gaseous Be(OH)⁻, singlet, anion of: hydroxoberyllium
functional: ωB97X-D3(BJ)
internuclear separation R(Be–O): 1.476 Å